Si [Fd$\bar{3}$m], Mn on an interstitial site at the 90° Lomer dislocation, Burgers vector 1/2⟨110⟩, line along ⟨110⟩, glide plane (001), core structure: 5/7 ring, one defect per 15.4 Å of line; r²SCAN (remark: the crystal between the cell's cores is strongly sheared); nearest-neighbor distance of Mn at the dislocation core, charge state 0: 2.51 angstrom; Löwdin charge on Mn at the dislocation core in charge state 0: 0.90 e; m$_{Hirshfeld}$(Mn) at the dislocation core, q = 0: 3.72 μB; separation between the most favourable binding site and the centre of the dislocation core in charge state 0: 2.0 angstrom; excess Voronoi volume, in the undecorated dislocation core, of the lowest-energy site for defect charge 0: 12.8 %